[r²SCAN+rVV10] Ag3S (P-31m): average volume per atom = 19.1 Å³/atom
[HSE06] Ba2HgTe2 (P4/nmm): calculated direct gap Eg^dir = 1.76 eV
[r²SCAN+rVV10] 1T-palladium diselenide: E_f = -0.32 eV/atom
[r2SCAN] SrHf8C2N8 (P2/m): total magnetic moment per atom = 0.00 μ_B/atom